Simulation summary

* Cu₄PdPt₅ [P4/mmm]: EAM (force field) bulk modulus 207 GPa